Computed values

* ClCsF6 in R-3, No. 148: LDA conduction-band effective mass 2.34 m₀
* AlB2BaGaO7 in R3, No. 146: PBEsol conduction-band effective mass 0.56 m₀
* ordered CsMg0.5Zn0.5TlF4 in Amm2, No. 38: GAM conduction-band effective mass 0.61 m₀
* AsMgPSn in Cc, No. 9: optPBE-vdW conduction-band effective mass 0.10 m₀
* Ca4GeSe2Te3 in P1, No. 1: PBEsol (remark: doubtful) conduction-band effective mass 0.41 m₀
* I4LiSc in C2/m, No. 12, atomically thin sheet, 4L: LDA (remark: doubtful) conduction-band effective mass 0.66 m₀
* AlAsGeSr2 in P21/m, No. 11: LAK conduction-band effective mass 0.43 m₀
* CuMgP in P63mc, No. 186: HSE06 (remark: doubtful) conduction-band effective mass 0.37 m₀
* La4N4PdPt in Cmmm, No. 65: LAK (remark: doubtful: the gap is so narrow that the bands may be inverted) conduction-band effective mass 0.21 m₀
* AcBiCs2Te4 in P2/m, No. 10: r2SCAN (remark: doubtful) conduction-band effective mass 0.29 m₀
* AlAs2Ga3In2P4 in C2, No. 5: PBEsol conduction-band effective mass 0.08 m₀
* Ca4F5H3 in Pm, No. 6: SCAN conduction-band effective mass 1.36 m₀
* RaGa2Br6 in R3, sheet, 4 layers: mTASK (remark: doubtful) conduction-band effective mass 3.40 m₀
* BiLuO4 in I41/a, No. 88: PBEsol conduction-band effective mass 0.24 m₀
* HgS6Zn5 in P1, No. 1: r²SCAN+D3(BJ) conduction-band effective mass 0.17 m₀
* LaO6PbSb in P312, No. 149: r²SCAN+rVV10 conduction-band effective mass 0.49 m₀